half-Heusler YNiBi (F-43m, #216); DFT-r2SCAN; lowest antisite pair formation energy 6.02 eV
MnRuAs (P-62m, #189); DFT-r2SCAN; lowest antisite pair formation energy 0.99 eV
Ba2ZnBi2 (Ibam, #72); r2SCAN+rVV10; lowest antisite pair formation energy 3.43 eV
TaRhTe2 (P3m1); DFT-r2SCAN; lowest antisite pair formation energy 4.62 eV
full-Heusler Co2VGa; DFT-PBEsol; lowest antisite pair formation energy 0.99 eV